Simulation summary

1. Rb2(O2)F2 in P21/c, #14: HSE06 theoretical energy band gap 3.57 eV
2. K2Tl2S3 in C2/m, #12: r2SCAN+rVV10 theoretical energy band gap 0.76 eV
3. GaTeS3 in P21/c, #14: HSE06 theoretical energy band gap 0.67 eV
4. Fe4Zn in Fmmm, #69: r2SCAN theoretical energy band gap 0.00 eV